First-principles data

According to r2SCAN+rVV10 on rescaled rev-vdW-DF2 geometries, Ta-substituted tetragonal WSi2(112) (Si-terminated, one Si → Ta, site depth 2.5 Å) (remark: the same calculation in rev-vdW-DF2 missed its lab check on pure metals) has a Ta-for-Si substitution energy vs. solid tantalum and silicon of 1.27 eV and an energy of segregation from the corresponding site 4.4 Å deep to this site (negative if favorable) of -0.36 eV.